lithium zinc antimonide (space group P63mc, no. 186) / HSE06@PBE / computed minimum vertical band gap 1.108 eV
AgCl (space group P63mc), (10-10) surface, 3.6 Å film / PBEsol / VBM depth below vacuum 5.58 eV [experimental value: AgCl (Fm-3m): ionisation energy 7.55 eV (UPS)]
Co3Ni3P2As4 (space group Cm), neutral Ni-on-As antisite (site 3 of 4), 24-atom cell / PBE / density of electronic states g(E) within roughly 0.4 eV on either side of the Fermi level 0.587 states/eV per atom
ordered Hg0.5Mg0.5Se (space group P3m1, no. 156) / HSE06 / computed largest eigenvalue gap in the neighborhood of the Fermi level 1.237 eV / computed occupied-unoccupied gap 1.237 eV
SnGeSiN4 (space group Pm, no. 6), neutral antisite Sn on the Ge sublattice (site 1 of 2), 28-atom simulation cell, with respect to the elemental phases / SevenNet-0 (machine-learned potential) / ΔE_f 1.39 eV
ordered Zn0.75Cd0.25Te (space group P-43m, no. 215) / PBEsol / largest normal-mode wavenumber at the simulation cell's Brillouin-zone center 179.1 1/cm / formation energy referenced to the R3m phases of ZnTe and CdTe 9.813 meV atom⁻¹
ordered Mg0.6Zn0.4O (space group C2/m, no. 12), (100) surface plane, 17.1-Å-thick slab / LDA / conduction band minimum below the vacuum level 4.19 eV
WMoTe4 (space group Cm) / SevenNet-0+D3(BJ) (machine-learned potential) / arithmetic mean of the Voigt and Reuss shear moduli 17.47 GPa / Hill-averaged Young's modulus 46.90 GPa / Poisson's ratio from the Hill-averaged bulk and shear moduli 0.342